First-principles data

magnesium ditelluride in Pnnm was studied in r²SCAN, where its net moment equals 0.00 μB per atom.